Simulation summary

1. cubic Y2O3, Si–F defect pair (Si_Y–F_O), charge -2, on the Y site with 6 O at 2.25 to 2.33 Å: r2SCAN (remark: such values missed their lab check, which had only other elements) initial-state Y 3d core-level binding energy shift relative to the pristine crystal for an atom 4.3 Å from the defect center (higher value of 2 inequivalent site types at that distance) -0.67 eV, ΔE_B(Y 3d) w.r.t. perfect bulk (initial-state approx., 1 atom, 5.5 Å from defect center) -0.62 eV